In2GaAs3 [No. 119], (100) face, In2GaAs3-terminated, with In2GaAs3 beneath, from the bulk band edges / HSE06 / ionization potential (IP): 5.18 eV
ordered Hg0.2Cd0.8S [No. 160], (01-120) face, HgCd4S5-terminated, with HgCd4S5 beneath, from the bulk band edges / r²SCAN+rVV10 / ionization potential (IP): 6.06 eV